r2SCAN predicts that an O atom (neighbours Ga at 1.82 Å (which has 4 O), Ga at 1.84 Å (4 O), Ga at 2.01 Å (5 O); 2.35 Å from the defect) at interstitial H (charge -1; as H on metal; nearest metals In at 1.7 Å, Ga at 1.9 Å, Ga at 2.9 Å, In at 3.4 Å and In at 3.5 Å) in amorphous InGaZnO4 (remark: such values missed their lab check; a learned potential made the glass; usually not the lowest form at this charge) has a ¹⁷O quadrupolar coupling constant C_Q of 5.03 MHz and an electric field gradient asymmetry parameter of 0.63.